Calculated properties

Within r²SCAN+D3(BJ), C3 Nb5 Ta1 Te6 (Cm) (at the lattice parameters of TaNb5C3Se6) is found to have a mean nearest-neighbour (NN) spacing of 2.426 Å and an avg. NN distance at the Te site (3 neighbors) of 2.759 Å.